Calculated properties

RbBeCmF$_{6}$ (P2$_{1}$/m); r2SCAN; distance to the next conduction band of its spin 0.00 eV; hole density of states mass 32 m_e; effective density of valence states at 300 K 4.5e+21 per cm³; distance to the next valence band of its spin 0.03 eV
NaGd2F7 (R-3m); r2SCAN; distance to the next conduction band of its spin 0.00 eV; hole mass 13 m_e; hole density of states mass 19 m_e; effective density of valence states at 300 K 2.1e+21 per cm³; distance to the next valence band of its spin 0.22 eV
CeIBrF (R3m); r²SCAN+rVV10; distance to the next conduction band of its spin 0.00 eV; hole density of states mass 37 m_e; effective density of valence states at 300 K 5.5e+21 per cm³; distance to the next valence band of its spin 0.00 eV
CeMn(AsO4)2 (I-4m2); r²SCAN+U; distance to the next conduction band of its spin 0.00 eV; hole mass 8.6 m_e; hole density of states mass 7.5 m_e; effective density of valence states at 300 K 5.1e+20 per cm³; distance to the next valence band of its spin 0.24 eV
Li$_{4}$CaCu$_{3}$F$_{12}$ (Im$\bar{3}$); r2SCAN; distance to the next conduction band of its spin 0.00 eV; distance to the conduction bottom of the other spin 3.31 eV; hole mass 32 m_e; hole density of states mass 20 m_e; effective density of valence states at 300 K 2.3e+21 per cm³; distance to the next valence band of its spin 0.00 eV
Li2CeLuF8 (I-4); r²SCAN+U; distance to the next conduction band of its spin 0.01 eV; distance to the conduction bottom of the other spin 0.87 eV; hole density of states mass 40 m_e; effective density of valence states at 300 K 6.3e+21 per cm³
RbOsF$_{6}$ (R$\bar{3}$m); r2SCAN; distance to the next conduction band of its spin 0.01 eV; distance to the next valence band of its spin 0.00 eV
GdMgB$_{5}$O$_{10}$ (P2$_{1}$/c); r2SCAN; distance to the next conduction band of its spin 0.00 eV; hole mass 15 m_e; hole density of states mass 11 m_e; effective density of valence states at 300 K 8.6e+20 per cm³; distance to the next valence band of its spin 0.00 eV